Computed values

compound; space group; case; functional; remark; result
Hg₃ZnSe₄(100); I4̄2m; 9.0 Å film; LDA; -; electron affinity 5.15 eV
thortveitite (Sc₂Si₂O₇); C2/m; substitutional Pd on the Sc site, 25% Pd; vdW-DF-cx; -; "total spin magnetic moment of the cell 1 μB; maximum spin magnetic moment on a single atom 0.599 μB"
CaCu₄Zn₂(101); I4/mmm; 7.8 Å film; r2SCAN; -; E_surf 1.40 J/m²
MnS₆F₂; C2/m; two-dimensional (2D) nanosheet, 2 layers; r2SCAN+D3(BJ); not the ground state; theoretical band-gap energy 1.43 eV
BaGa; I4/mmm; substitutional Sn on the Ga site, 25% Sn; TPSS; doubtful: the cells may differ in a second way, such as a distortion that only some of them made, so their differences needn't come from the stated change; average DOS within approximately ±0.4 eV of the Fermi level 0.656 states/eV per atom
MnRu₂Sn(110); Fm3̄m; 6.5 Å film; r2SCAN; "not the ground state; doubtful"; degree of spin polarisation around EF 27.83 %
Hf₃NbCN₂; I4mm; substitutional Si on the C site, 1 in 5; HSE06; -; average DOS within approximately ±0.4 eV of the Fermi level 0.349 states/eV per atom
BaPt2Zn4; P42/mnm; (100) surface, 3.9 Å film; PBEsol; -; average DOS within approximately ±0.2 eV of the Fermi level 0.253 states/eV per atom
wurtzite MgTe; P6₃mc; substitutional Y on the Mg site, 1 in 24; r2SCAN; -; substitutional energy 0.82 eV
Ca₃IrNi₆B₂; C2/m; -; r2SCAN; -; average DOS within approximately ±0.4 eV of the Fermi level 0.511 states/eV per atom
PtS₂; -; substitutional Fe on the Pt site in a sheet, 25% Fe; HSEsol; -; "total spin magnetic moment of the cell 2.001 μB; maximum spin magnetic moment on a single atom 2.529 μB"
Li₂In₄Bi₂SeS₃; C2; -; PBEsol; -; atomic volume 27.3 Å³ per atom